InGaS2, ultrathin sheet, -0.5% in-plane biaxial strain by RPBE => average electron effective mass 0.23 mₑ
lonsdaleite (C) (P63/mmc, no. 194) by PBEsol => average electron effective mass 0.37 mₑ; vs observed: C (diamond, Fd-3m): electron mass = 0.386 m_e (single crystal, conductivity, time-resolved cyclotron resonance)
Sc3GaN4 (C2/m, no. 12) by PBEsol => average electron effective mass 0.32 mₑ
GaAl3O6 (R3, no. 146) by PBE => average electron effective mass 0.38 mₑ
In2GaAlO6 (Cm, no. 8) by PBE+D3(BJ) => average electron effective mass 0.22 mₑ
CdPbO2 (P21/m, no. 11) by mBJ => average electron effective mass 0.44 mₑ
orthorhombic SiSe2, (100)-plane biaxial strain: -1.5% by r2SCAN+D3(BJ) => average electron effective mass 0.65 mₑ
Cu2ScAlO4 (P-3m1, no. 164) by rSCAN => average electron effective mass 0.63 mₑ
Sn7ZnO8 (Cm, no. 8) by rev-vdW-DF2 => average electron effective mass 0.48 mₑ
Y2ScInN4 (P4mm, no. 99) by PBE => average electron effective mass 0.23 mₑ
ScIn2GaO6 (R3, no. 146) by PBE => average electron effective mass 0.28 mₑ
Ti4PdPt3Sn4 (P-43m, no. 215) by PBEsol => average electron effective mass 1.32 mₑ
CsKGe2Br6 (Pm, no. 6), ε_[100] = -3%, uniaxial by r2SCAN+D3(BJ) => average electron effective mass 0.53 mₑ
GaS (P-6m2, no. 187), constrained to the GaSe lattice by r2SCAN+D3(BJ) => average electron effective mass 0.20 mₑ
BaCaTi2O6 (Amm2, no. 38), (001)-plane biaxial strain: -1.5% by r2SCAN => average electron effective mass 0.69 mₑ
MgScTe2I (P2/m, no. 10) by PBE (remark: doubtful: the gap is so narrow that the bands may be inverted) => average electron effective mass 0.57 mₑ